{"formula": "Ge dangling bond (backed by two Si and one Ge) with added H near the interface of SiO2 on relaxed Si0.5Ge0.5(001)", "case": "within Si0.5Ge0.5, 1.4 Å from interface no. 1", "xc": "hybrid DFT (HSE06)", "remark": "one site in one model; shallow levels aren't counted; a lower structure may be missing", "charge state with the lowest formation energy at every Fermi level in the Si0.5Ge0.5 gap [e]": 0.00}
{"formula": "a Si dangling bond (backed by one Ge, one O and one Si) near the interface of HfO2/SiO2 on Si0.5Ge0.5(001) strained to Si", "case": "0.6 Å into the Si0.5Ge0.5 from interface 1, the upper (001) face of Si0.5Ge0.5 against SiO2", "xc": "TASK", "remark": "one site in one model; shallow levels aren't counted", "charge state with the lowest formation energy at every Fermi level in the Si0.5Ge0.5 gap [e]": 0.00}